Calculated properties

## rock-salt AgBr, single point on the r2SCAN geometry
G0W0@r2SCAN, plus r2SCAN's shift by spin-orbit coupling results
calculated VBM–CBM gap: 2.5 eV
experimental value: band gap = 2.8 eV

## Hf6MnGe2 [P-62m]
r2SCAN+SOC results
magneto-crystalline anisotropy energy density K_MCA: -1.26 MJ/m³
magnetocrystalline anisotropy (MCA): -1.4 meV per magnetic atom

## Mg8Ir2Bi [Cm], 193Ir Mössbauer parameters
r²SCAN results
Ir Mössbauer ΔEQ: 1.03 mm/s
Vzz(Ir): 5.92 ×10²¹ V/m²
EFG asymmetry (Ir): 0.90

## RuIr2Ga4 [I4/mmm]
r²SCAN results
Vzz(Ru): -3.27 ×10²¹ V/m²
magnitude of the Ru quadrupole coupling constant: 36.4 MHz
highest-frequency Ru NQR line: 10.9 MHz
Vzz(Ir): -6.82 ×10²¹ V/m²
EFG asymmetry (Ir): 0.33

## Y2Co3Ru3B4 [P2/m]
r2SCAN+SOC results
magneto-crystalline anisotropy energy density K_MCA: 0.42 MJ/m³
magnetocrystalline anisotropy (MCA): 0.13 meV per magnetic atom

## Y2MnRu3 [R-3m]
r²SCAN results
bulk modulus divided by modulus of rigidity: 4.85